1. RuTi3 [P4/mmm], (110) surface, t_film = 4.3 Å: DFT-PBEsol density of states within about 0.2 eV of the Fermi level 1.359 states/eV per atom
2. Ni2ScSb [P63/mmc], (10-10) surface, t_film = 7.2 Å: DFT-PBEsol density of states within about 0.2 eV of the Fermi level 0.683 states/eV per atom
3. Al3MnY3Ge2 [P-62m], (10-10) surface, t_film = 6.0 Å: DFT-PBEsol (remark: not the ground state) density of states within about 0.2 eV of the Fermi level 0.811 states/eV per atom, spin polarisation near the Fermi level -42.28 %, largest spin moment on one atom 2.520 μB
4. Al5NiCo4 [P4/mmm], (110) surface, t_film = 6.0 Å: HSEsol density of states within about 0.2 eV of the Fermi level 0.270 states/eV per atom
5. AlB2, thin (10-11)-oriented layer, ~10 Å thick, outermost Al replaced by In: DFT (LDA) density of states within about 0.2 eV of the Fermi level 0.148 states/eV per atom
6. TiRu5Al4 [P4/mmm], (110) surface, 8.5 Å film: hybrid DFT (HSE06) density of states within about 0.2 eV of the Fermi level 0.509 states/eV per atom
7. NbZr3HfN5 [I4mm]: DFT (LDA) (remark: doubtful) density of states within about 0.2 eV of the Fermi level 0.345 states/eV per atom
8. Ti6MoCo5 [Cmmm], (010) surface, 6.3 Å film: DFT (r2SCAN) (remark: doubtful) density of states within about 0.2 eV of the Fermi level 0.669 states/eV per atom
9. AlRh2Ta, thin (110)-oriented layer, ≈10-Å-thick layer: hybrid DFT (HSE06) density of states within about 0.2 eV of the Fermi level 0.487 states/eV per atom
10. Cu5Al [P-62m], (10-10) surface, 3.8 Å film: vdW-DF3-opt2 density of states within about 0.2 eV of the Fermi level 0.336 states/eV per atom
11. SnNi2Sb [P-6m2], (11-20) surface, t_film = 9.8 Å: DFT-PBEsol density of states within about 0.2 eV of the Fermi level 0.620 states/eV per atom
12. CoHfSi [P4/nmm], (100) surface, t_film = 7.4 Å: DFT (r2SCAN) density of states within about 0.2 eV of the Fermi level 0.637 states/eV per atom
13. RhAuIn4 [P4/mmm], (101) surface, 14.8 Å film: BEEF-vdW (remark: doubtful) density of states within about 0.2 eV of the Fermi level 0.492 states/eV per atom
14. γ-Ni3Mo, (001) surface, t_film = 8.8 Å: DFT (r2SCAN) density of states within about 0.2 eV of the Fermi level 0.750 states/eV per atom
15. Al2Ga2Co3 [R-3m], (0001) surface, t_film = 6.4 Å: HISS density of states within about 0.2 eV of the Fermi level 0.542 states/eV per atom
16. Ti2SiAsTe2 [P-4m2]: rVV10 density of states within about 0.2 eV of the Fermi level 0.378 states/eV per atom, shear modulus (Hill average) 30.32 GPa, Young's modulus (Hill average) 75.53 GPa, elastic constant C11 150.4 GPa, elastic constant C12 44.11 GPa, elastic constant C13 20.95 GPa
17. ErCuPb [P63mc]: MS0 density of states within about 0.2 eV of the Fermi level 2.236 states/eV per atom, spin polarisation near the Fermi level -93.96 %, largest spin moment on one atom 2.809 μB
18. NiLaSi2 [R-3m], (11-20) surface, t_film = 7.8 Å: DFT-PBEsol density of states within about 0.2 eV of the Fermi level 0.420 states/eV per atom
19. Zn3Pt2Rh [P4/mmm]: hybrid DFT (HSE06) density of states within about 0.2 eV of the Fermi level 0.145 states/eV per atom
20. SnBa2Ge [Amm2], (010) surface, t_film = 10.3 Å: r2SCAN+rVV10 density of states within about 0.2 eV of the Fermi level 0.700 states/eV per atom
21. CuPt2Hf [Pmmn]: DFT (r2SCAN) density of states within about 0.2 eV of the Fermi level 0.358 states/eV per atom
22. bcc Cr, (311) surface, t_film = 3.8 Å: DFT-PBEsol (remark: doubtful) density of states within about 0.2 eV of the Fermi level 1.069 states/eV per atom, spin polarisation near the Fermi level 26.57 %, largest spin moment on one atom 1.528 μB
23. Mo2WO6 [P42/mnm], (100) surface, t_film = 9.8 Å: GAM density of states within about 0.2 eV of the Fermi level 0.380 states/eV per atom
24. Ni3Pd2 [R-3m], (10-11) surface, t_film = 6.8 Å: DFT-PBEsol density of states within about 0.2 eV of the Fermi level 1.726 states/eV per atom, spin polarisation near the Fermi level -60.88 %, largest spin moment on one atom 0.817 μB
25. In2TeSe [R-3m]: WC density of states within about 0.2 eV of the Fermi level 0.492 states/eV per atom, mean Fermi velocity 7.959 10⁵ m/s
26. Fe5Pt4Ni [Pmmm], (110) surface, 4.3 Å film: hybrid DFT (HSE06) density of states within about 0.2 eV of the Fermi level 0.359 states/eV per atom, largest spin moment on one atom 3.690 μB
27. FeCo2Pt [P4mm], (110) surface, 5.6 Å film: hybrid DFT (HSE06) density of states within about 0.2 eV of the Fermi level 0.276 states/eV per atom, spin polarisation near the Fermi level -14.99 %, largest spin moment on one atom 3.387 μB
28. Mo2WTaC4 [P3m1], (11-20) surface, t_film = 4.4 Å: hybrid DFT (HSE06) density of states within about 0.2 eV of the Fermi level 0.360 states/eV per atom
29. Sc3Ru2Co, (110) film, about 9 Å thick ({110} on the underlying cubic axes), with Ni for the outermost Co: BEEF-vdW density of states within about 0.2 eV of the Fermi level 0.860 states/eV per atom
30. InTi5 [Amm2], (010) surface, t_film = 5.9 Å: hybrid DFT (HSE06) (remark: doubtful: the cells may differ in a second way, such as a distortion that only some of them made, so their differences needn't come from the stated change) density of states within about 0.2 eV of the Fermi level 0.868 states/eV per atom
31. Fe7Si [I4/mmm]: PBEsol+SOC density of states within about 0.2 eV of the Fermi level 0.939 states/eV per atom, largest spin moment on one atom 2.241 μB, largest orbital moment on one atom, in size 0.047 μB
32. Co4Mn [I4/m], (110) surface, t_film = 3.9 Å: HSE12 density of states within about 0.2 eV of the Fermi level 0.177 states/eV per atom, spin polarisation near the Fermi level 18.76 %, largest spin moment on one atom 3.967 μB